compound	space group	case	theory	density of states within about 0.2 eV of the Fermi level [states/eV per atom]
Hf3Nb3C4	P3m1, #156	at a pressure of 4 GPa	PBEsol	0.562